Computed values

crystal & theory & ΔE_ZPE upon adsorption [eV] & q_ads (Bader) [e] & change in work function due to adsorption of one adsorbate per 1.47 nm² [eV] & top harmonic vibrational frequency of the adsorbed species [1/cm] \\
\hline
Al(CH3)BrCl at Al-terminated ZrAl3(110) (D0₂₃ phase) & rev-vdW-DF2 & 0 & -1.07 & 0.31 & 3006 \\